DFT results

compound & space group & system & method & remark & result \\
\hline
lanthanum rhodium germanide La$_2$Rh$_3$Ge & P6$_3$/mmc & - & r²SCAN+D3(BJ)-ATM & - & density of states N(E) averaged over approximately E$_F$ ± 0.4 eV 0.634 states/eV per atom \\
tantalum niobium molybdenum selenide Ta$_2$NbMoSe$_8$ & Imm2 & point defect V$_\text{Ta}$ (q = 0), 24-site supercell & HSE06 & - & density of states N(E) averaged over approximately E$_F$ ± 0.4 eV 0.316 states/eV per atom \\
TaAlB & C2/c & - & r²SCAN+SOC & - & density of states N(E) averaged over approximately E$_F$ ± 0.4 eV 0.324 states/eV per atom \\
V15W & Cmmm & Ti substituting for V (site 4 of 7), 6.67% Ti & BEEF-vdW & - & density of states N(E) averaged over approximately E$_F$ ± 0.4 eV 1.685 states/eV per atom \\
Sc3Ru3Ge2Si & P-62m & neutral Ru vacancy, 27-atom cell & rev-vdW-DF2 & - & density of states N(E) averaged over approximately E$_F$ ± 0.4 eV 0.421 states/eV per atom \\
Sn$_5$SiGe$_6$ & P1 & point defect Ga$_\text{Sn}$ (next to 3 Ge and 1 Sn), 1 in every 10 substituted & HSE12s & - & density of states N(E) averaged over approximately E$_F$ ± 0.4 eV 0.137 states/eV per atom \\
CaY2InN & P4/mmm & - & AM05 & - & density of states N(E) averaged over approximately E$_F$ ± 0.4 eV 0.382 states/eV per atom \\
Mg-La-Sc compound Mg$_6$LaSc & P4/mmm & point defect Sc$_\text{La}$ (q = 0), 32-site supercell & optB86b-vdW & - & density of states N(E) averaged over approximately E$_F$ ± 0.4 eV 0.581 states/eV per atom \\
TaPt$_2$SSe$_5$ & Cm & point defect V$_\text{Ta}$ (q = 0), 36-site supercell & HSE06+D3(BJ) & - & density of states N(E) averaged over approximately E$_F$ ± 0.4 eV 0.147 states/eV per atom \\
BiAsSe & Pnma & point defect Sn$_\text{As}$, 1 in every 8 substituted & MS1 & - & density of states N(E) averaged over approximately E$_F$ ± 0.4 eV 0.176 states/eV per atom \\
UFeSi & Pnma & - & r²SCAN & - & density of states N(E) averaged over approximately E$_F$ ± 0.4 eV 1.430 states/eV per atom \\
Y-Pd-Cu compound YPd$_6$Cu$_6$ & C2/m & - & HSE06 & - & density of states N(E) averaged over approximately E$_F$ ± 0.4 eV 0.234 states/eV per atom \\
Ru-Ga-Al compound RuGa$_2$Al$_6$ & P31m & point defect Al$_\text{Ga}$ (q = 0), 27-site supercell & AM05 & - & density of states N(E) averaged over approximately E$_F$ ± 0.4 eV 0.297 states/eV per atom \\
Y-Ni-Al compound Y$_3$Ni$_6$Al$_2$ & Im$\bar{3}$m & - & GAM & - & density of states N(E) averaged over approximately E$_F$ ± 0.4 eV 0.682 states/eV per atom \\
La$_4$GeAs$_2$ & I$\bar{4}$2d & point defect Sb$_\text{As}$, 1 in every 8 substituted & HSE06 & - & density of states N(E) averaged over approximately E$_F$ ± 0.4 eV 0.722 states/eV per atom \\
Ca3Pt7Zn2 & C2/m & neutral Zn vacancy, 36-atom cell & HSE06 & - & density of states N(E) averaged over approximately E$_F$ ± 0.4 eV 0.394 states/eV per atom \\
iridium silicide Ir$_3$Si & I4/mcm & - & HSE06 & - & density of states N(E) averaged over approximately E$_F$ ± 0.4 eV 0.377 states/eV per atom \\
Ca-Zn-In compound CaZnIn$_5$ & P4/mmm & point defect Au$_\text{Zn}$, 1 in every 4 substituted & HSE06 & - & density of states N(E) averaged over approximately E$_F$ ± 0.4 eV 0.379 states/eV per atom \\
tungsten boride W$_2$B & I4/mcm & point defect Ga$_\text{W}$, 1 in every 16 substituted & PBEsol & - & density of states N(E) averaged over approximately E$_F$ ± 0.4 eV 0.489 states/eV per atom \\
Nb-V compound Nb$_8$V & I4/mmm & point defect W$_\text{Nb}$ (14-fold site), with 12.5% tungsten & PBEsol & - & density of states N(E) averaged over approximately E$_F$ ± 0.4 eV 1.266 states/eV per atom \\
ScNi2Ag & P4/mmm & Lu substituting for Sc, 12.5% Lu & r²SCAN+rVV10 & doubtful: differences from other cells or methods may come from unequal k-meshes, smearings or other settings & density of states N(E) averaged over approximately E$_F$ ± 0.4 eV 0.388 states/eV per atom \\
TaWN2 & Cmc21 & - & r²SCAN & - & density of states N(E) averaged over approximately E$_F$ ± 0.4 eV 0.398 states/eV per atom \\
delta-Pd$_2$Al$_3$ & - & point defect Fe$_\text{Al}$ (11-fold site), 1 in every 18 substituted & r²SCAN & - & density of states N(E) averaged over approximately E$_F$ ± 0.4 eV 0.286 states/eV per atom; spin polarization P close to the Fermi level -12.33 %; total spin magnetic moment of the cell 3.593 Bohr magnetons; largest local spin magnetic moment μ$_{spin}$ 3.445 Bohr magnetons \\
Ti-Al compound Ti$_4$Al$_5$ & I4/mmm & point defect V$_\text{Al}$ (q = 0) (next to 6 Al and 6 Ti), 27-site supercell & r²SCAN+rVV10 & - & density of states N(E) averaged over approximately E$_F$ ± 0.4 eV 0.733 states/eV per atom \\
La-Sc-Al compound LaScAl$_4$ & Pmma & point defect Cd$_\text{Al}$ (site 1 of 3), 1 in every 16 substituted & LDA (VWN) & - & density of states N(E) averaged over approximately E$_F$ ± 0.4 eV 0.622 states/eV per atom \\
Ta2NbWCo8 & P3m1 & neutral Nb-on-Ta antisite (next to 12 Co, 3 Ta and 1 W), 36-atom cell & r²SCAN & - & density of states N(E) averaged over approximately E$_F$ ± 0.4 eV 1.131 states/eV per atom; spin polarization P close to the Fermi level -23.20 %; total spin magnetic moment of the cell 42.88 Bohr magnetons; largest local spin magnetic moment μ$_{spin}$ 1.800 Bohr magnetons \\
4Hb-TaSe$_2$ & P6$_3$/mmc & vanadium dopant on a Ta site (site 2 of 2), with 25% vanadium & optB86b-vdW & - & density of states N(E) averaged over approximately E$_F$ ± 0.4 eV 0.522 states/eV per atom; largest local spin magnetic moment μ$_{spin}$ 0.789 Bohr magnetons \\
ScAu4Zn3 & P4/mmm & neutral Zn vacancy (site 3 of 3), 32-atom cell & HISS & - & density of states N(E) averaged over approximately E$_F$ ± 0.4 eV 0.294 states/eV per atom \\
Mn2Pd9Al & P4/mmm & neutral Pd vacancy (site 1 of 4), 48-atom cell & r²SCAN & - & density of states N(E) averaged over approximately E$_F$ ± 0.4 eV 0.714 states/eV per atom; spin polarization P close to the Fermi level -12.79 %; total spin magnetic moment of the cell 38.53 Bohr magnetons; largest local spin magnetic moment μ$_{spin}$ 4.268 Bohr magnetons \\
La-Ag-Zn compound La$_4$Ag$_3$Zn & P4/mmm & point defect In$_\text{Zn}$, 1 in every 4 substituted & mBEEF & - & density of states N(E) averaged over approximately E$_F$ ± 0.4 eV 0.896 states/eV per atom \\
gold indium oxide AuInO$_2$ & R$\bar{3}$m & point defect In$_\text{Au}$ (q = 0), 28-site supercell & PBEsol & - & density of states N(E) averaged over approximately E$_F$ ± 0.4 eV 0.074 states/eV per atom \\
In-Ni-Bi compound InNiBi & F$\bar{4}$3m & - & TM & - & density of states N(E) averaged over approximately E$_F$ ± 0.4 eV 0.464 states/eV per atom \\